Computed values

Ni on Cu's site in Cu2CdGeTe3Se (Cm) was studied in the study of a defect (r²SCAN+rVV10, along one configuration coordinate), where its width of the acceptor-related luminescence band at room temperature equals 0.15 eV.

K on the Ba site in ordered Ba₂Ge₀.₅Si₀.₅S₄ (Pmc2₁) was studied in r²SCAN+rVV10, where its width of the acceptor-related luminescence band at room temperature equals 0.479 eV.

Within the study of a defect (r²SCAN, along one configuration coordinate), Ni on the Cu site in ordered Cu₂Hg₀.₆Zn₀.₄SnS₄ (C2) is found to have a width of the acceptor-related luminescence band at room temperature of 0.14 eV.

Ni on Cu's site in Cu3VTe3Se (R3m) was studied in the study of a defect (r²SCAN, along one configuration coordinate), where its width of the acceptor-related luminescence band at room temperature equals 0.13 eV.